Computed values

Task: estimate the harmonic transition-state theory on RPBE//rev-vdW-DF2 result for the surface reaction Ru(cyclo[CH2CHCHCHCHCH])(C6H6)_ads → Ru(C6H6)_ads + cyclo[CH2CHCHCHCHCH]_ads on Ru(10-15) (remark: an adsorbate's ring lies on the surface, and has nearly left its metal).
Answer: log10(kf/s⁻¹) at 200 °C 10.1, log10(kf/s⁻¹) at 300 °C 10.7 and log10(kf/s⁻¹) at 400 °C 11.1

Task: estimate the DFT-HSE06 result for a B substitutional on Si paired with a B substitutional on Si in sinoite (Si2N2O) (charge -1, spin 1/2, about C1 symmetry, nucleus: B with 1 O at 1.47 Å and 3 N at 1.55 to 1.69 Å, part of the defect, 1.69 Å from the atom with the most spin) (remark: in a test radical the isotropic part was over 25% off the all-electron value).
Answer: boron-11 hyperfine tensor eigenvalue closest to zero -12.3 MHz, intermediate-magnitude principal value of the ¹¹B hyperfine tensor -17.9 MHz, largest-magnitude principal value of the ¹¹B hyperfine tensor -19.0 MHz and core-polarization contribution to the ¹¹B isotropic hyperfine coupling constant 1.90 MHz